DFT results

crystal & space group & case & functional & result \\
\hline
Lu2Pd2PBiO2 & P4mm & - & PBEsol & lowest optical phonon at the zone centre (negative if imaginary) 38.34 cm⁻¹ \\
wurtzite InSb & - & - & r2SCAN & lowest optical phonon at the zone centre (negative if imaginary) 31.40 cm⁻¹ \\
BeOsGe & I4mm & - & MACE-MPA-0 (machine-learned potential) & lowest optical phonon at the zone centre (negative if imaginary) 163.0 cm⁻¹ \\
YCoH6 & R-3m & - & PET-OMat-S (machine-learned potential) & lowest optical phonon at the zone centre (negative if imaginary) 63.17 cm⁻¹ \\
ZnGeO3 & R32 & - & r2SCAN & lowest optical phonon at the zone centre (negative if imaginary) 96.21 cm⁻¹; mean lattice thermal conductivity at 300 K 7.813 W/(m K); lattice thermal conductivity across the c axis at 300 K 6.875 W/(m K); mean lattice thermal conductivity at 300 K with a single isotope of each element 7.950 W/(m K) \\
BaCaAu2Ag2 & P-3m1 & at 8 GPa & HSE06 & lowest optical phonon at the zone centre (negative if imaginary) 54.76 cm⁻¹ \\
HgGaAlS3Se & P1 & biaxially strained by -1% in the (010) plane & PBEsol & lowest optical phonon at the zone centre (negative if imaginary) 53.58 cm⁻¹; mean electronic relative permittivity 7.004; long-wavelength refractive index (mean over directions) 2.647 \\
CdSbP & C2 & - & MACE-MPA-0 (machine-learned potential) & lowest optical phonon at the zone centre (negative if imaginary) 36.30 cm⁻¹ \\
B2 PdIn & - & biaxially strained by +1% in the (111) plane & HSE06 & lowest optical phonon at the zone centre (negative if imaginary) 128.3 cm⁻¹ \\
CsCO3 & R-3c & - & PBEsol & lowest optical phonon at the zone centre (negative if imaginary) 23.85 cm⁻¹; reflectance at 589 nm 0.040 %; refractive index at 589 nm 0.965; extinction coefficient at 589 nm 0.018; refractive index at 193 nm 1.723; extinction coefficient at 193 nm 0.037 \\
TlAuI2 & C2/m & - & PBEsol & lowest optical phonon at the zone centre (negative if imaginary) 27.56 cm⁻¹; mean electronic relative permittivity 6.549; long-wavelength refractive index (mean over directions) 2.559 \\
Li2CaSnTe2Se2 & Fmm2 & - & PBEsol & lowest optical phonon at the zone centre (negative if imaginary) 54.78 cm⁻¹ \\